Simulation summary

formula, symmetry, theory, remark, result
VP₂O₇, P2₁/c, HSE06, -, computed minimum direct energy gap 2.61 eV
Li2SO4, Cmcm, r2SCAN, -, computed minimum direct energy gap 7.43 eV
Pm2NpN4, Pbam, r2SCAN, 4f levels left out, computed minimum direct energy gap 1.16 eV; computed E_g (with SOC) 0.82 eV
VCs₂Cl₄F₂, C2/m, HSE06, -, computed minimum direct energy gap 3.06 eV
Cu2MgRh4S8, R-3m, HSE06, -, computed minimum direct energy gap 1.12 eV; computed E_g (with SOC) 0.98 eV
TcK₂BrCl₅, I4mm, HSE06, -, computed minimum direct energy gap 3.10 eV
ordered InSe₀.₅S₀.₅, P3m1, HSE06, -, computed minimum direct energy gap 2.02 eV; computed E_g (with SOC) 1.04 eV
Cr₂PdBaO₈, P-3, HSE06, -, computed minimum direct energy gap 2.77 eV
C₁₇H₁₅N₂O₃P, P-1, r2SCAN+rVV10, -, computed minimum direct energy gap 3.55 eV
CrV₂P₃O₁₂, C2/c, HSE06, -, computed minimum direct energy gap 2.38 eV
Cu₂Bi₃Sb₃O₁₄, R-3m, HSE06, -, computed minimum direct energy gap 2.05 eV
ordered LaI₀.₅Br₂.₅, Pm, HSE06, -, computed minimum direct energy gap 4.17 eV; computed E_g (with SOC) 3.95 eV; computed spin-orbit-corrected direct band-gap energy 3.95 eV